Calculated properties

[r2SCAN] RuZnAg2O4 (P2_1/m): formation energy per atom = -0.89 eV atom⁻¹